Computed values

tetragonal Ga₃NAs₂ (I4̄m2, #119) / DFT (PBEsol) (remark: without LO-TO splitting) / highest Γ-point phonon frequency: 435 cm⁻¹